Calculated properties

Q: What does optB88-vdW//rev-vdW-DF2 give for CCNH2 adsorbed on Ni/Si-terminated NiSi(111) (remark: the same calculation in rev-vdW-DF2 missed its lab check)?
A: The formation energy relative to CH₄(g), NH₃(g) and H₂(g) is 2.82 eV.

Q: What does RPBE//rev-vdW-DF2 give for Cp adsorbed on Mo(321) (remark: the same calculation in rev-vdW-DF2 missed its lab check)?
A: The formation energy ΔEf with respect to gaseous CH₄ and H₂ is 4.66 eV.

Q: What does rev-vdW-DF2 give for SiCH₃ adsorbed on the Si-terminated TiSi(210) surface (b < c < a) (remark: this method missed its lab check)?
A: The formation energy relative to CH₄(g), SiH₄(g) and H₂(g) is 0.13 eV.

Q: What does optB88-vdW//rev-vdW-DF2 give for the adsorption system SiOC(CH₃)(CHC(CH₃)(O)) on nickel (111) (remark: the same calculation in rev-vdW-DF2 missed its lab check)?
A: The formation energy (gas-phase reference states: CH₄, H₂O, SiH₄, H₂) is 3.02 eV.

Task: estimate the DD-PBE0 result for oxygen vacancy in amorphous In–Ga–Zn–O (In:Ga:Zn = 3:2:1) (site mean, EF set to the CBM, μ = ½E(O₂)) (remark: a learned potential made the glass; not checked against measurements).
Answer: ΔEf (charge +2) 3.78 eV

Q: What does rev-vdW-DF2 give for cyclo[CH₂CH₂CH₂CH₂CH₂CH](ads) on Al₃Ti(110), Al-terminated (remark: this method missed its lab check)?
A: The formation energy ΔEf with respect to gaseous CH₄ and H₂ is 4.10 eV.

Task: estimate the rev-vdW-DF2 result for surface-bound SiH₃SiH on (101̄1)-oriented hexagonal MoSi₂ with silicon termination (remark: this method missed its lab check; the surface itself rearranges; some starts fell apart, so it may be short-lived).
Answer: formation energy ΔEf with respect to gaseous SiH₄ and H₂ -1.24 eV

Task: estimate the r2SCAN+rVV10//rev-vdW-DF2 result for adsorbed RuH₂(PF₃)₂ on the Ru/Si-terminated (110) surface of CsCl-type RuSi (remark: the same calculation in rev-vdW-DF2 missed its lab check).
Answer: formation energy (reference phases: Ru(s), HF(g), PH₃(g), H₂(g)) -6.18 eV

Q: What does HISS give for a single N₂ molecule in an interstitial position in amorphous 5:1 Ga-Zn oxide (site beside a cavity, molecular N₂ when q = 0, no metal–N bond at either end, n-type limit with EF at the CBM, vs. N₂ gas) (remark: a learned potential made the glass; not checked against measurements; without dispersion; one site in one model)?
A: The ΔEf (charge 0) is 0.76 eV.

Task: estimate the r2SCAN+rVV10//rev-vdW-DF2 result for the cyclic adsorbate cyclo[CH₂CH₂CH₂CH₂CH] on a Rh(111) slab (remark: the same calculation in rev-vdW-DF2 missed its lab check; some starts fell apart, so it may be short-lived; the slab's lower magnetic state isn't used).
Answer: formation energy ΔEf with respect to gaseous CH₄ and H₂ 3.61 eV

Task: estimate the optB88-vdW//rev-vdW-DF2 result for SiH2F adsorbed on Si/Ti-terminated Ti5Si3(0001) (remark: the same calculation in rev-vdW-DF2 missed its lab check; the program warned about an electronic state).
Answer: formation energy relative to HF(g), SiH₄(g) and H₂(g) -3.19 eV

Q: What does RPBE//rev-vdW-DF2 give for the cyclic adsorbate cyclo[CCCCHCHCH] on an Ir(111) slab (remark: the same calculation in rev-vdW-DF2 missed its lab check)?
A: The formation energy ΔEf with respect to gaseous CH₄ and H₂ is 8.78 eV.

Task: estimate the optB88-vdW//rev-vdW-DF2 result for Pt(cyclo[CH2CH2CHCHCH2CHCHCH]) adsorbed on Si-terminated PtSi(011) (axes b < a < c) (remark: the same calculation in rev-vdW-DF2 missed its lab check).
Answer: reaction energy of formation from solid platinum, gaseous CH₄ and gaseous H₂ 6.24 eV

Task: estimate the r2SCAN+rVV10//rev-vdW-DF2 result for the RuO(C₂H₄)F₃ adsorbate on Ru(0001) (remark: the same calculation in rev-vdW-DF2 missed its lab check).
Answer: ΔEf (vs. Ru(s), CH₄(g), HF(g), H₂O(g), H₂(g)) 1.00 eV

Task: estimate the RPBE//rev-vdW-DF2 result for CH₃CHCH on the Si/Ti-terminated C54 TiSi₂(131) surface (a < b < c setting) (remark: the same calculation in rev-vdW-DF2 missed its lab check).
Answer: formation energy ΔEf with respect to gaseous CH₄ and H₂ 2.91 eV

Q: What does rev-vdW-DF2 give for Mo(N(CH3)2) adsorbed on Si-terminated Mo3Si(110) (remark: this method missed its lab check)?
A: The formation energy (reference phases: Mo(s), CH₄(g), NH₃(g), H₂(g)) is 1.71 eV.